DFT results

Crystal; Symmetry; System; Theory; Remark; Δρ⊥/ρ0 (orbital, averaged over three axes, Bλ = 100 T·nm) [%]; Δρ⊥/ρ0 (orbital, averaged over three axes, Bλ = 1000 T·nm) [%]; Longitudinal orbital MR ratio [ρ(B) − ρ(0)]/ρ(0) at Bℓ = 100 T nm, three-axis mean [%]; Longitudinal orbital MR ratio [ρ(B) − ρ(0)]/ρ(0) at Bℓ = 1000 T nm, three-axis mean [%]
ZrGeSb; P4/nmm; r2SCAN structure; PBEsol + Boltzmann transport with a constant mean free path; not checked against measurements; 1.4; 43; 0.63; 15
ZrCuSiP; P4/nmm; r2SCAN structure; HSE06 + Boltzmann transport with a constant mean free path; not checked against measurements; 3.0; 110; 1.8; 55